{"formula": "trigonal NaBiSe₂", "sg": "P3m1", "xc": "PBE", "CBM effective mass [m0]": 0.55}
{"formula": "rhombohedral CuTaO₃", "sg": "R-3c", "xc": "LDA", "CBM effective mass [m0]": 0.55}
{"formula": "rhombohedral Pb₃CdS₄", "sg": "R-3m", "xc": "LDA (VWN)", "remark": "doubtful", "CBM effective mass [m0]": 0.17}
{"formula": "HCdOCl", "sg": "P63mc", "xc": "PBE", "CBM effective mass [m0]": 0.32}
{"formula": "orthorhombic MgCdHgTe₃", "sg": "Imm2", "xc": "r2SCAN", "CBM effective mass [m0]": 0.10}
{"formula": "tetragonal CaPbSn₂F₄I₄", "sg": "P4mm", "case": "1 + 1 superlattice", "xc": "LDA", "CBM effective mass [m0]": 0.36}
{"formula": "orthorhombic Pb₂BiTaO₆", "sg": "Amm2", "xc": "r2SCAN", "CBM effective mass [m0]": 0.54}
{"formula": "rhombohedral Bi₂ScAlO₆", "sg": "R3", "case": "2 + 2 superlattice", "xc": "PBEsol", "CBM effective mass [m0]": 0.59}